{"formula": "gas-phase reaction e + XeF₂ → XeF + F⁺ + 2e", "xc": "CCSD(T)//ωB97X-D3(BJ)", "remark": "not checked against measurements", "thermodynamic threshold energy at 0 K [eV]": 19.85}
{"formula": "the gas-phase dissociative ionization e⁻ + InMe(NH2) → In(NH2) + CH3⁺ + 2 e⁻", "xc": "ωB97M-V//ωB97X-D3(BJ)", "remark": "not checked against measurements", "thermodynamic threshold energy at 0 K [eV]": 10.55}
{"formula": "InCl(AsH₃)⁻ formation by electron attachment to gas-phase InCl₂(AsH₃) with loss of a neutral chlorine atom", "xc": "CCSD(T)//ωB97X-D3(BJ)", "remark": "not checked against measurements", "thermodynamic threshold energy at 0 K [eV]": 1.54}
{"formula": "the gas-phase ion-pair formation e⁻ + H3PO3 → HOPHO⁺ + OH⁻ + e⁻", "case": "parent molecule: phosphonic acid", "xc": "ωB97M-V//ωB97X-D3(BJ)", "remark": "not checked against measurements", "thermodynamic threshold energy at 0 K [eV]": 11.57}
{"formula": "SnF₂Br⁻ formation by electron attachment to gas-phase SnF₂Br₂ with loss of a neutral bromine atom", "xc": "CCSD(T)//ωB97X-D3(BJ)", "remark": "not checked against measurements", "thermodynamic threshold energy at 0 K [eV]": -1.07}
{"formula": "gas-phase dissociative ionization e⁻ + SiMe2(nPr) → SiMe2 + nPr⁺ (rearranged) + 2 e⁻", "xc": "PBE0-D3(BJ)//ωB97X-D3(BJ)", "remark": "not checked against measurements", "thermodynamic threshold energy at 0 K [eV]": 9.84}
{"formula": "gas-phase ion-pair formation e⁻ + Cu(acac)2 → Cu(acac)⁺ + acac⁻ + e⁻", "case": "acac: acetylacetonato", "xc": "PBE0-D3(BJ)//ωB97X-D3(BJ)", "remark": "not checked against measurements", "thermodynamic threshold energy at 0 K [eV]": 7.96}
{"formula": "the gas-phase dissociative electron attachment e⁻ + GeClBr3 → GeBr3 + Cl⁻", "xc": "PBE0-D3(BJ)//ωB97X-D3(BJ)", "remark": "not checked against measurements", "thermodynamic threshold energy at 0 K [eV]": 0.05}
{"formula": "the gas-phase dissociative ionization e⁻ + BMe(OH)2 → BMe(OH)⁺ + OH + 2 e⁻", "xc": "r2SCAN-D4//ωB97X-D3(BJ)", "remark": "not checked against measurements", "thermodynamic threshold energy at 0 K [eV]": 12.36}
{"formula": "the gas-phase dissociative ionization e⁻ + TiOF2 → TiOF⁺ + F + 2 e⁻", "xc": "CCSD(T)//ωB97X-D3(BJ)", "remark": "not checked against measurements; some of this molecule's thresholds have a large triples correction", "thermodynamic threshold energy at 0 K [eV]": 14.21}
{"formula": "gas-phase reaction e + BBr₃(CO) → BBr₂(CO) + Br⁺ + 2e", "xc": "B2GP-PLYP-D3(BJ)//ωB97X-D3(BJ)", "remark": "not checked against measurements", "thermodynamic threshold energy at 0 K [eV]": 14.38}
{"formula": "gas-phase dissociative electron attachment e⁻ + MgH(OiPr) → MgH⁻ + OiPr", "xc": "ωB97M-V//ωB97X-D3(BJ)", "remark": "not checked against measurements", "thermodynamic threshold energy at 0 K [eV]": 3.40}
{"formula": "gas-phase dissociative electron attachment e⁻ + PtCp(OH) → Pt(OH)⁻ + Cp", "xc": "B2GP-PLYP-D3(BJ)//ωB97X-D3(BJ)", "remark": "not checked against measurements", "thermodynamic threshold energy at 0 K [eV]": 1.82}
{"formula": "the gas-phase dissociative ionization e⁻ + Br2 → Br⁺ + Br + 2 e⁻", "case": "parent molecule: bromine", "xc": "PBE0-D3(BJ)//ωB97X-D3(BJ)", "thermodynamic threshold energy at 0 K [eV]": 13.72}
{"formula": "the gas-phase dissociative electron attachment e⁻ + BClBr2 → BClBr + Br⁻", "xc": "CCSD(T)//ωB97X-D3(BJ)", "remark": "not checked against measurements", "thermodynamic threshold energy at 0 K [eV]": 0.95}
{"formula": "gas-phase dissociative ionization e⁻ + Fe(C4H6)(CO) → Fe(CO)⁺ + 1,3-C4H6 + 2 e⁻", "case": "ligand: butadiene", "xc": "r2SCAN-D4//ωB97X-D3(BJ)", "remark": "not checked against measurements", "thermodynamic threshold energy at 0 K [eV]": 9.68}